Computed values

LaBaLiTeO₆ [F-43m] / r2SCAN / electrons per atom (filled shells, Te 5s): 0.7 / band centre from the valence band top (filled shells, Te 5s): -8.67 eV / electrons per atom (filled shells, Te 5p): 1.2 / band centre from the valence band top (filled shells, Te 5p): -4.85 eV / electrons per atom (filled shells, O 2p): 5.1 / band centre from the valence band top (filled shells, O 2p): -1.90 eV
Pt₂Sr₂Si [C2/c] / r2SCAN / reflectance (450 nm): 50 % / reflectance (550 nm): 53 % / reflectance (633 nm): 55 % / reflectance (650 nm): 56 %